Computed values

crystal	case	method	remark	avg. ¹¹⁵In QCC magnitude (C_Q, all sites) [MHz]	mean absolute ¹¹⁵In C_Q of the 6 InO5 sites [MHz]	mean absolute ¹¹⁵In C_Q of the 6 InO6 sites [MHz]
amorphous indium-zinc oxide (1:5 In:Zn)	12 In atoms, pristine structure from quench run 3	HSE06 on r2SCAN geometries	such values missed their lab check, which had only other elements; a learned potential made the glass	197	218	176